When one impact of a neutral 5 eV F atom on bare Si(100), with buckled dimers (p(2×2)) (incident along the normal, aimed at a point 0.1 Å from the highest Si atom, on a line that passes 0.10 Å from Si at the top and 1.82 Å from Si 1.4 Å below the top, slab at 0 K, depths below the host's highest atom, negative above it) is calculated with r²SCAN molecular dynamics (remark: one trajectory, not a mean), the depth of the projectile (at 94.4 fs) is -1.35 Å, the depth of the projectile (at 127.4 fs) is -0.75 Å, the depth of the projectile (at 169.5 fs) is 0.28 Å, the depth of the projectile (at 217.5 fs) is -0.07 Å, the depth of the projectile (at 237.3 fs) is -0.34 Å and the depth of the projectile (at 297.3 fs) is -0.59 Å.
We ran r²SCAN molecular dynamics on one impact of a neutral 5 eV H atom on clean Si0.5Ge0.5(100) with the p(2×2) buckled-dimer reconstruction (0° off-normal, 0 K slab, initial line of flight 0.80 Å from Ge in the top layer and 1.81 Å from Ge at z = 1.5 Å, depth z positive into the slab from the outermost host atom) (remark: one trajectory, not a mean) and found that its depth of the projectile (at 0.3 fs) is -3.06 Å, its depth of the projectile (at 2.3 fs) is -2.43 Å, its depth of the projectile (at 4.2 fs) is -1.80 Å, its depth of the projectile (at 6 fs) is -1.16 Å, its depth of the projectile (at 7.7 fs) is -0.66 Å and its depth of the projectile (at 8.4 fs) is -0.59 Å.
When one impact of a neutral 25 eV Ar atom on F-bearing amorphous Al2O3, rearranged (θ = 0° from the surface normal, impact parameter b = 0.41 Å (Al, depth 1.6 Å) and 1.94 Å (O, depth 0.8 Å), T_slab = 0 K, depth = 0 at the topmost host atom, negative above) is calculated with r²SCAN molecular dynamics (remark: one trajectory, not a mean; a learned potential made the glass), the depth of the projectile (at 1.2 fs) is -2.24 Å, the depth of the projectile (at 7.1 fs) is -1.59 Å, the depth of the projectile (at 13 fs) is -0.94 Å, the depth of the projectile (at 19 fs) is -0.31 Å, the depth of the projectile (at 25.4 fs) is 0.22 Å and the depth of the projectile (at 28.3 fs) is 0.36 Å.
When one impact of a neutral 25 eV H atom on monolayer hexagonal BN (h-BN), freestanding (normal incidence, aimed 0.1 Å from the highest B atom, on a line passing 0.10 Å from an B at the top and 1.38 Å from an N at the top, slab at 0 K, depths below the host's highest atom, negative above it) is calculated with r²SCAN molecular dynamics (remark: one trajectory, not a mean), the depth of the projectile (at 5.7 fs) is -1.29 Å, the depth of the projectile (at 6.7 fs) is -1.87 Å and the depth of the projectile (at 7.8 fs) is -2.44 Å.
When one impact of a neutral 50 eV Ar atom on adsorbate-free Mo(110) (arriving at 90° to the surface plane, directed at a point 0.1 Å from the center of the broadest gap among the uppermost atoms, line of approach 1.56 and 1.72 Å from two top molybdenum atoms, target at 0 K, depths beneath the host's outermost atom, negative toward the vacuum) is calculated with r²SCAN molecular dynamics (remark: one trajectory, not a mean), the depth of the projectile (at 27.9 fs) is -0.05 Å, the depth of the projectile (at 34.1 fs) is 0.59 Å, the depth of the projectile (at 38.5 fs) is 0.89 Å, the depth of the projectile (at 66.8 fs) is 0.31 Å, the depth of the projectile (at 123.9 fs) is -1.40 Å and the depth of the projectile (at 158.3 fs) is -2.59 Å.
When one impact of a neutral 35 eV Ar atom on monolayer of WSe2 (incident along the normal, on a line that passes 0.51 Å from Se at the top and 1.48 Å from W 1.7 Å below the top, slab at 0 K, depths below the host's highest atom, negative above it) is calculated with r²SCAN molecular dynamics (remark: one trajectory, not a mean), the depth of the projectile (at 1 fs) is -3.82 Å, the depth of the projectile (at 6 fs) is -3.17 Å, the depth of the projectile (at 11 fs) is -2.52 Å, the depth of the projectile (at 16.2 fs) is -1.88 Å, the depth of the projectile (at 23.9 fs) is -1.18 Å and the depth of the projectile (at 34.7 fs) is -1.15 Å.
When one impact of a neutral 25 eV Ar atom on initially bare TiN(100), after adding 8.4 Cl per nm² (incidence: normal, impact parameters: 1.36 Å (Cl, 2.2 Å above origin) and 1.01 Å (N, 0.3 Å below origin), slab temperature: 0 K, depth origin: topmost host atom, positive downward) is calculated with r²SCAN molecular dynamics (remark: one trajectory, not a mean), the depth of the projectile (at 1.2 fs) is -5.57 Å, the depth of the projectile (at 7.1 fs) is -4.92 Å, the depth of the projectile (at 13 fs) is -4.27 Å, the depth of the projectile (at 19.2 fs) is -3.63 Å, the depth of the projectile (at 25.9 fs) is -2.99 Å and the depth of the projectile (at 33.3 fs) is -2.39 Å.
We ran r²SCAN molecular dynamics on one impact of a neutral 15 eV Ar atom on monolayer WS2 (arriving at 90° to the surface plane, directed at a point 0.1 Å from the center of the broadest gap among the uppermost atoms, line of approach 1.73 and 1.87 Å from two top sulfur atoms, target at 0 K, depths beneath the host's outermost atom, negative toward the vacuum) (remark: one trajectory, not a mean) and found that its depth of the projectile (at 72.1 fs) is -0.83 Å, its depth of the projectile (at 86 fs) is -1.50 Å, its depth of the projectile (at 96.9 fs) is -2.16 Å and its depth of the projectile (at 107.2 fs) is -2.81 Å.
We ran r²SCAN molecular dynamics on one impact of a neutral 15 eV Ar atom on GaN(0001) with θ(Cl) = 3/4 ML, 1 ML being one per top Ga (normal-incidence trajectory aimed 0.1 Å off the highest atom (Cl), 0.13 Å from Cl at height 2.1 Å above the top and 0.40 Å from top-level Ga, slab at 0 K, depths from the highest host atom, positive downward) (remark: one trajectory, not a mean) and found that its depth of the projectile (at 1.3 fs) is -5.79 Å, its depth of the projectile (at 8.9 fs) is -5.14 Å, its depth of the projectile (at 16.6 fs) is -4.49 Å, its depth of the projectile (at 25.1 fs) is -3.86 Å, its depth of the projectile (at 29.7 fs) is -3.63 Å and its depth of the projectile (at 54.2 fs) is -3.66 Å.
When one impact of a neutral 25 eV Ar atom on β-Si3N4(0001) with 6.0 NH2 and 6.0 NH per nm², after 6.0 exchanges per nm² of NH2 for F (incident along the normal, on a line that passes 0.14 Å from H 0.7 Å above the top and 0.53 Å from N 0.2 Å below the top, slab at 0 K, depths below the host's highest atom, negative above it) is calculated with r²SCAN molecular dynamics (remark: one trajectory, not a mean), the depth of the projectile (at 43.9 fs) is -0.42 Å, the depth of the projectile (at 73.1 fs) is -0.16 Å, the depth of the projectile (at 114.6 fs) is -1.02 Å, the depth of the projectile (at 144.5 fs) is -2.14 Å, the depth of the projectile (at 158.2 fs) is -2.69 Å and the depth of the projectile (at 185.9 fs) is -3.83 Å.
When one impact of a neutral 25 eV He atom on adsorbate-free W(100) (incidence: normal, impact parameters: 1.45 Å and 1.70 Å (two first-layer W atoms), slab temperature: 0 K, depth origin: topmost host atom, positive downward) is calculated with r²SCAN molecular dynamics (remark: one trajectory, not a mean), the depth of the projectile (at 13.1 fs) is 0.76 Å, the depth of the projectile (at 31.6 fs) is 2.18 Å, the depth of the projectile (at 49.7 fs) is 2.25 Å, the depth of the projectile (at 67.6 fs) is -0.20 Å and the depth of the projectile (at 82.5 fs) is -3.97 Å.
When one impact of a neutral 5 eV Cl atom on a-SiO2 with 1.4 free OH/nm² (incident along the normal, aimed at a point 0.1 Å from the highest Si atom, on a line that passes 1.28 Å from O at the top and 1.96 Å from H 0.1 Å above the top, slab at 0 K, depths below the host's highest atom, negative above it) is calculated with r²SCAN molecular dynamics (remark: one trajectory, not a mean; a learned potential made the glass), the depth of the projectile (at 1.3 fs) is -3.09 Å, the depth of the projectile (at 13.3 fs) is -2.45 Å, the depth of the projectile (at 25.3 fs) is -1.81 Å, the depth of the projectile (at 38.8 fs) is -1.20 Å, the depth of the projectile (at 50.8 fs) is -0.90 Å and the depth of the projectile (at 77.8 fs) is -1.07 Å.